First-principles data

Task: estimate the RPBE result for the Σ11 (441)/(-2-25)[1-10] asymmetric tilt grain boundary in CsCl-type RuAl (remark: not checked against measurements).
Answer: work of separation 3.14 J/m²

Task: estimate the r2SCAN result for the bcc tungsten (110) junction containing 7 fluorine atoms per square nanometre at the interface (stack given from the bottom upwards, close-packed rows aligned) (remark: this method missed its lab check; an idealized interface; the parted faces rebuild).
Answer: work of separation (at the weakest cut) 3.25 J/m²

Q: What does PBEsol give for the Nb (bcc) Sigma 11 CSL grain boundary (symmetric tilt, plane (332), rotation axis [1-10]) (remark: not checked against measurements)?
A: The work of separation is 4.07 J/m².

Task: estimate the RPBE result for the Σ83 [11-2](735) symmetric tilt GB in FCC Ag (remark: not checked against measurements).
Answer: work of separation 0.88 J/m²

Task: estimate the r2SCAN result for the Σ15 (5-12)[11-2] symmetric tilt grain boundary in bcc Fe (remark: not checked against measurements; r2SCAN probably overstates its magnetism).
Answer: work of separation 3.77 J/m²

Task: estimate the HSE06 result for the Σ13 (510)[001] symmetric tilt grain boundary in diamond-cubic Si (remark: not checked against measurements; a lower structure may exist).
Answer: work of separation 2.81 J/m²

Task: estimate the r2SCAN result for a layer of chlorine (11.3 atoms/nm²) sandwiched between two (110) surfaces of C11b-type MoSi2 (stack given from the bottom upwards, close-packed rows aligned) (remark: this method missed its lab check; an idealized interface; the parted faces rebuild; a small or negative work is unsure).
Answer: work of separation (at the weakest cut) 0.13 J/m²

Task: estimate the r2SCAN result for the WC(40-41) twin GB (WC prototype) (remark: not checked against measurements; a lower structure may exist).
Answer: work of separation 4.74 J/m²

Q: What does RPBE give for the Σ13 (31-40)[0001] symmetric tilt grain boundary in hcp Zr (remark: not checked against measurements; the work of separation may be too high; may not be converged; may depend on the cell's size; the boundary is a wide layer)?
A: The work of separation is 2.82 J/m².

Q: What does PBEsol give for the Σ29 (520)[001] symmetric tilt grain boundary in CsCl-type NiAl (remark: not checked against measurements)?
A: The work of separation is 3.45 J/m².

Task: estimate the r2SCAN result for the hcp Ru(0001)/12.3 S atoms per nm²/hcp Ru(0001) junction (stack given from the bottom upwards, close-packed rows aligned) (remark: this method missed its lab check; an idealized interface).
Answer: work of separation (at the weakest cut) 0.56 J/m²

Q: What does PBEsol give for the Σ59 (7-13)[11-2] symmetric tilt grain boundary in rock-salt TiN (remark: not checked against measurements)?
A: The work of separation is 2.43 J/m².

Task: estimate the PBEsol result for the fcc Ir STGB (Σ = 59, rotation axis [11-2], GB plane (7-13)) (remark: not checked against measurements).
Answer: work of separation 4.93 J/m²

Task: estimate the r2SCAN result for the Σ27 (115)[1-10] symmetric tilt grain boundary in rock-salt HfN (remark: not checked against measurements).
Answer: work of separation 2.32 J/m²

Q: What does RPBE give for the fcc Rh(111) / 12.4 B atoms per nm² / fcc Rh(111) junction (listed from the bottom up, close-packed rows parallel, the two leads twinned) (remark: the same calculation in r2SCAN missed its lab check; an idealized interface)?
A: The work of separation (at the weakest cut) is 3.25 J/m².

Task: estimate the r2SCAN result for the Σ3 (110)/(114)[1-10] asymmetric tilt grain boundary in fluorite CoSi2 (remark: not checked against measurements; may include another fault beside the boundary; a lower structure may exist; may not be converged; may depend on the cell's size).
Answer: work of separation 3.08 J/m²

Q: What does PBEsol give for the Σ17 (223)[1-10] symmetric tilt grain boundary in fcc Au (remark: not checked against measurements; the work of separation may be too high)?
A: The work of separation is 1.81 J/m².

Q: What does PBEsol give for Si-terminated fluorite NiSi2(111) joined to a like-terminated fluorite NiSi2(111) slab through 8 × 10¹⁴ atoms cm⁻² of fluorine (from the lower lead upward, close-packed rows aligned, the leads mutually twinned) (remark: the same calculation in r2SCAN missed its lab check; an idealized interface; a lower structure may exist)?
A: The work of separation (at the weakest cut) is 0.38 J/m².

Q: What does PBEsol give for the CsCl-type RuSi(110) / 3.3 O atoms per nm² / CsCl-type RuSi(110) junction (listed from the bottom up, close-packed rows parallel) (remark: the same calculation in r2SCAN missed its lab check; an idealized interface; the parted faces rebuild; a lower structure may exist)?
A: The work of separation (at the weakest cut) is 3.56 J/m².

Task: estimate the r2SCAN result for the Σ7 (111) twist grain boundary in diamond-cubic C (remark: not checked against measurements; the cut leaves faces that lie above the crystal's plain ones).
Answer: work of separation 7.51 J/m²

Task: estimate the RPBE result for the C54 TiSi2(001) / 3.4 F atoms per nm² / C54 TiSi2(001) junction (listed from the bottom up, close-packed rows parallel, with a the shortest axis and c the longest) (remark: the same calculation in r2SCAN missed its lab check; an idealized interface; the parted faces rebuild).
Answer: work of separation (at the weakest cut) 1.51 J/m²

Task: estimate the r2SCAN result for the interface between Al- and Al2-terminated θ-CuAl2(110) slabs with 8.2 interfacial O atoms per nm² (stack given from the bottom upwards, close-packed rows aligned) (remark: this method missed its lab check; an idealized interface; the parted faces rebuild).
Answer: work of separation (at the weakest cut) 1.66 J/m²

Q: What does RPBE give for the junction of (110)-oriented bcc tungsten and (111)-oriented fcc copper with 15.1 atoms of oxygen per nm² between them (stack given from the bottom upwards, 14:18 matched surface cells, coherency strain up to 1.3%, azimuthal misorientation 6° between successive crystals' close-packed rows) (remark: the same calculation in r2SCAN missed its lab check; an idealized interface; a small or negative work is unsure)?
A: The work of separation (at the weakest cut) is 0.13 J/m².

Task: estimate the PBEsol result for the hcp Ru(0001) / 2.4 O atoms per nm² / CsCl-type NiAl(110) junction (stack given from the bottom up, 13/7 in-plane cell matching, maximum strain 1.1%, parallel close-packed rows) (remark: the same calculation in r2SCAN missed its lab check; an idealized interface; the parted faces rebuild; a lower structure may exist).
Answer: work of separation (at the weakest cut) 3.11 J/m²